Computed values

## monoclinic Sr$_{2}$ErBiO$_{6}$ [P2$_{1}$/c]
hybrid DFT (HSE06) results
remark: 4f moments left out
net spin moment: 0.00 μ_B/atom

## orthorhombic Ba$_{2}$Fe$_{6}$O$_{11}$ [Pnnm]
DFT (r2SCAN) results
calculated E$_{g}$^dir: 1.22 eV